First-principles data

Task: estimate the rev-vdW-DF2 result for atomic H adsorbed on Al/Ni-terminated NiAl(110) precovered with 8.5 CO per nm² (0.94 nm² cell).
Answer: smallest bond length between H of the adsorbate and Ni of the surface 1.62 Å and smallest bond length between H of the adsorbate and Al of the surface 1.93 Å

Task: estimate the G0W0 from r2SCAN + r2SCAN relaxation energies result for a F substitutional on P (FP) in cubic AlP (remark: a charge may not be stable; not converged with the cell's size; not checked against measurements).
Answer: (+1/+2) defect level above the top of the valence band 1.43 eV and (0/+1) defect level above the top of the valence band 1.30 eV

Q: What does optB88-vdW//rev-vdW-DF2 give for decomposition of adsorbed Ti(NH)F to adsorbed TiF and adsorbed NH on N/Ti-terminated TiN(100) (remark: this method puts whole depositions too far uphill)?
A: The reaction energy with each species adsorbed separately is 2.37 eV.

Task: estimate the r²SCAN result for a Ga atom (bonded to 4 O; 2.80 Å from the defect) at interstitial H (charge +1; as a hydroxyl; nearest metals Ga at 2.4 Å, In at 2.6 Å, Ga at 2.8 Å, Ga at 2.9 Å and Zn at 3.0 Å) in InGaZnO4 with an amorphous structure (remark: such values missed their lab check; a learned potential made the glass; includes a lasting rearrangement of the glass).
Answer: ⁷¹Ga QCC (C_Q) 22.1 MHz and EFG asymmetry parameter η 0.28

Task: estimate the r2SCAN+rVV10 result for the reaction H* + H* → H2(g) (recombinative desorption) at the two atoms of one dimer (Si-H and Si-H) on H-covered Si(001)-2×1, with one As atom just under the site (2.36 nm² cell).
Answer: zero-point energy correction to the activation energy -0.16 eV

Task: estimate the ωB97M-V/SMD//B3LYP-D4 result for the aqueous cleavage of the Zn-O bond of Zn(OH)(H2O)2-OZn(OH)(H2O)2 (a cluster model of an oxide of In, Ga, Zn or Sn, such as IGZO or ITO) by two HF (3 further explicit waters, etchant at 1 mol/L, its parts already together, a path on which the metal first binds the new group) (remark: this method missed its lab check; includes the metal's uptake of water; the metal may hold too few waters; forms with a further bridge, which can be much lower, were left out).
Answer: Gibbs energy change ΔG for forming the prereaction complex from the separated reactants at 25 °C -58.3 kJ/mol, free energy of the Zn–F bond-forming transition state TS1 relative to the isolated reactants at 25 °C -48.1 kJ/mol, relative Gibbs energy of intermediate 1 (bond intact, new group other than H2O on the metal center, 25 °C, separated reactants = 0) -63.9 kJ/mol, G(TS2) − G(separated reactants) for H transfer at 25 °C -36.9 kJ/mol, free energy of intermediate 2, with the bond unbroken and a new non-aqua ligand on the metal centre, relative to the isolated reactants at 25 °C -40.4 kJ/mol and G(TS3, Zn-O breaking) − ΣG(isolated reactants) at 25 °C -34.8 kJ/mol

Task: estimate the HSE06 on r2SCAN geometries result for a Ga atom (bonded to 4 O at 1.78 to 1.90 Å) in a-Ga-Zn-O (cation ratio Ga:Zn = 5:1) (defect-free, quenched sample 1) (remark: such values missed their lab check; a learned potential made the glass; the sign means little, as η is near 1).
Answer: ⁷¹Ga QCC (C_Q) -16.9 MHz

Task: estimate the HSE06-D3//r2SCAN+rVV10 result for MeOH adsorbed on GaN(0001), with OH on three in four of the top Ga atoms and H2O on the rest (coverage 0.95 per nm², intact) (remark: not checked against measurements; the slab has an unscreened polarization field; the surface is metastable, as it has a lower form).
Answer: binding energy to the surface (negative if bound) -0.79 eV

Q: What does HSE06 on r2SCAN+rVV10 geometries give for Er-doped tetragonal (P42/nmc) ZrO2 with Er on 6.25% of cation sites and compensating vacancies on 1.56% of O sites (clamped to the polar phase's (001) plane at -2% biaxial strain, in its own lowest orientation, one quasi-random Zr30Er2O63 cell) (remark: not checked against measurements; 4f levels left out)?
A: The calculated Eg (counting any defect levels) is 5.58 eV.

Task: estimate the r2SCAN+rVV10 result for monoclinic P21/c Hf0.5Zr0.5O2 with 12.5% cation-site B doping and 3.12% of O sites vacant for charge compensation (stress-free, one quasi-random Hf14Zr14B4O62 cell) (remark: not checked against measurements).
Answer: tr(ε∞)/3 4.41

Task: estimate the r2SCAN+rVV10 result for the reaction [S]* + Ru(EtCp)2 → EtCp* + [S]Ru(EtCp)* (Ru(EtCp)2 = bis(ethylcyclopentadienyl)ruthenium) at a full inhibitor layer of butanethiol (bound by BuSH → C4H9* + S* + ½ H2; 2.7 per nm²) on clean W(110) (1.48 nm² cell) (remark: not checked against measurements; a product has no bond to the surface, and might desorb; the separated products may be too high).
Answer: ΔEr for non-interacting reactants going to non-interacting products 6.56 eV

Q: What does ωB97M-V//ωB97X-D3(BJ) give for the gas-phase dissociation Ti(vinyl)(OMe)3⁺ → Ti(vinyl)(OMe)2 + OCH3⁺ (rearranged) (remark: not checked against measurements)?
A: The reaction energy for dissociation at 0 K is 3.18 eV.

Task: estimate the ωB97M-V//ωB97X-D3(BJ) result for gaseous Mo(CO)(N2)⁺ (sextet, cation of: carbonyl(dinitrogen)molybdenum).
Answer: ΔEel(sextet → quartet) 0.56 eV

Q: What does a mean-field microkinetic model on r2SCAN+rVV10//rev-vdW-DF2 (worse than guessing on published processes) give for thermal Ru ALD (Ru(dmpd)2 + H2) on Ru(0001) (doses: 10 Pa for 2 s then 100 Pa for 10 s, with 5 s purges, dmpd: 2,4-dimethylpentadienyl) (remark: this model missed its lab check; the model has no sink for the precursor's carbon, so any that stays limits growth)?
A: The ALD window lower temperature limit, 50–400 °C scan is 300 °C.

Task: estimate the HSE06 + Boltzmann transport with a constant relaxation time result for La3MgBi5 (P6_3/mcm) (r2SCAN structure) (remark: the same calculation in r2SCAN missed its lab check on Hall coefficients for a constant mean free path; without dispersion, so weakly bound layers or chains may lie too far apart; a component's sign depends on the scattering that is assumed).
Answer: weak-field ordinary Hall coefficient at 295 K with the magnetic field along the a axis 1.35 ×10⁻¹⁰ m³/C, low-field ordinary RH (295 K, H ∥ c) 30.9 ×10⁻¹⁰ m³/C and direction-averaged ordinary low-field Hall coefficient RH at 295 K (negative for electrons) 11.2 ×10⁻¹⁰ m³/C

Q: What does scalar-relativistic r2SCAN give for the isolated neutral Al–Al diatomic system (lowest electronic state found, relative to the separate atoms) (remark: not checked against measurements)?
A: The interaction potential at an internuclear distance of 0.1 Å is 12486.2 eV, the interaction potential at an internuclear distance of 0.125 Å is 8767.8 eV, the interaction potential at an internuclear distance of 0.15 Å is 6472.0 eV, the interaction potential at an internuclear distance of 0.2 Å is 3828.0 eV, the interaction potential at an internuclear distance of 0.25 Å is 2413.0 eV and the interaction potential at an internuclear distance of 0.3 Å is 1602.1 eV.

Task: estimate the rev-vdW-DF2 result for an ordered monolayer of the thiol C18H38S (R-SH → RS* + H*, R = octadecyl, H* on a surface anion) on bare monoclinic HfO2(-111) (4.58 molecules per nm², 2 per cell) (remark: this kind of calculation missed its lab check; protons moved, so the layer isn't quite the equation's product).
Answer: monolayer height, measured from the uncoated surface's highest atom to the molecules' highest atom with H omitted 18.9 Å

Task: estimate the ωB97X-D3(BJ) result for the transition state of the gas-phase reaction Ru(cyclo[CHCHCHCHN])(EtCp) + Si(OH)(OSiH3)3 → Ru(EtCp)(OH) + Si(OSiH3)3(cyclo[NCHCHCHCH]) (singlet path; second reactant: a molecular model of a lone silanol; surface modeled: silica).
Answer: forming Si–N bond length 1.94 Å and Mayer bond order between the bond-forming Si and N atoms 0.78

Task: estimate the ωB97M-V//r2SCAN+rVV10 result for the ligand transfer O* + COF2 → O-COF* + F*, which hands F to a top Zn atom (originally bonded to 3 O) on bare wurtzite ZnO(10-10) (1.34 nm² cell) (remark: not checked against measurements).
Answer: ΔE‡ relative to the adsorbed state 0.18 eV, ETS − E_separated reactants -1.35 eV and energy barrier for the back reaction 1.11 eV

Q: What does rev-vdW-DF2 give for a parallel bilayer of ZrSe2 in AbC CaB stacking (sites lettered from the bottom, anions in capitals) (remark: not checked against measurements; sensitive to the choice of valence shells)?
A: The stacking energy relative to AbC AbC is 92.25 meV per unit cell and the spacing of the atomic planes bounding the van der Waals gap is 3.566 Å.

Task: estimate the HSE06 ΔSCF on r2SCAN+rVV10 geometries result for a C atom (in C5H10O2; bonded to 3 H and C; one of 3 alike) of reacted tBuCOOH (turned into C6H13O2 (with CH3 from the slab, on Si)) on amorphous SiO2 with 4.1 Si-CH3 per nm² (coverage 0.69 per nm²) (remark: its lab check passed, but had no case like this; one small patch, and a learned potential made the glass; other products may be lower).
Answer: binding energy Eb of the carbon 1s level with respect to the vacuum level of the surface without adsorbates (calibrated to one measured line) 289.47 eV

Task: estimate the r²SCAN result for an In atom (bonded to 6 O; 3.70 Å from the defect) at interstitial H (charge -1; as a hydroxyl; nearest metals Zn at 2.5 Å, In at 2.6 Å, In at 2.7 Å, In at 3.4 Å and In at 3.6 Å) in amorphous mixed oxide of indium, gallium and zinc in the atomic proportions 10:1:1 (remark: not checked against measurements; a learned potential made the glass; it may ionize in a larger cell; metals trap two of the electrons, and in HSE06 such forms are almost never as stable as charge +1; includes a lasting rearrangement of the glass; without the cell's charged background, about 0.2 eV higher per unit of positive charge; with the core hole its sign may differ).
Answer: initial-state indium 1s core-electron binding energy minus its mean value in the film without defects -0.26 eV and In 1s binding energy shift in the initial-state approximation, relative to the same atom without the defect -0.12 eV

Task: estimate the rev-vdW-DF2 result for SiHN(CH3)2* dissociation to N(CH3)2* + SiH* on Si-terminated TiSi2 (C54) (111).
Answer: length of the breaking N-Si bond in the transition state 2.37 Å, TS imaginary mode frequency with a frozen slab (absolute value) 126 cm⁻¹, net Bader charge on the adsorbate in the activated complex -0.65 e and ZPE(TS) − ZPE(reactant state) -0.05 eV

Q: What does HSE06 (relaxed in HSE06) give for interstitial H in amorphous In-Zn oxide (In:Zn = 1:2) (mean over sites) (remark: a learned potential made the glass; not checked against measurements)?
A: The Em,min for one proton hop to another O, q = +1 is 0.81 eV.